## bare W(110) versus methylated amorphous SiO₂ (SiOCH model) with 2.8 Si-CH₃ per nm² and 1.4 OH per nm², initial uptake of bis(ethylcyclopentadienyl)ruthenium after the inhibitor bis(dimethylamino)dimethylsilane (100 Pa; a layer with a one-molecule gap in each cell wherever it stays, which leaves SiOCH with none), precursor pressure at the surface 10 Pa
transition-state theory on optB88-vdW//r²SCAN+rVV10 (no better than guessing on published processes) results
remark: r2SCAN+rVV10 missed its lab check on sticking probabilities; first steps on ideal surfaces, not a film's selectivity; one patch of a glass that a learned potential made; the slab may have a lower form; this approach missed its lab check on selectivity; uptake on SiOCH may be too high; uptake on W(110) may be too high
log10 of the uptake rate on W(110) over that on SiOCH (250 °C): 14.7
log10 of the uptake rate on W(110) over that on SiOCH (350 °C): 12.4